InGaZnO4 quenched into the amorphous state at 3 K ps⁻¹, O atom (bonded to 3 In; 3.60 Å from the defect) at interstitial H (charge -1; as a hydroxyl; nearest metals Ga at 2.4 Å, In at 2.7 Å, Ga at 2.7 Å, In at 2.9 Å and Ga at 3.2 Å) / HSE06 on r2SCAN geometries (remark: such values missed their lab check; a learned potential made the glass; it may ionize in a larger cell; metals trap two of the electrons, and in HSE06 such forms are almost never as stable as charge +1) / ¹⁷O quadrupole coupling constant (C_Q): 5.55 MHz